Simulation summary

1. V3InC2 (P6_3/mmc), neutral In vacancy, 48-atom supercell, elemental reference states: DFT-HSE06 (remark: doubtful: it includes the strain energy of another functional's geometry) ΔEf 1.25 eV
2. La2Pt3Zn2 (P2_1/m), neutral interstitial La, 28-atom supercell, elemental reference states: DFT-r2SCAN (remark: doubtful: it includes the strain energy of another functional's geometry) ΔEf 3.64 eV